First-principles data

reduced-density amorphous InGaZnO$_4$ (ρ = 5.24 g cm⁻³), Ga atom (bonded to 4 O; 3.28 Å from the defect) at interstitial H (charge -1; as H on metal; nearest metals In at 1.8 Å, Zn at 2.7 Å, Zn at 2.7 Å, Ga at 2.9 Å and Ga at 3.3 Å) by DFT (r2SCAN) (remark: not checked against measurements; a learned potential made the glass; usually not the lowest form at this charge; without the cell's charged background, about 0.2 eV higher per unit of positive charge; with the core hole its sign may differ) → Ga 1s BE shift (initial state only) vs. mean Ga BE of the defect-free film 0.15 eV, initial-state gallium 1s core-electron binding energy minus that of the same atom without the defect -0.27 eV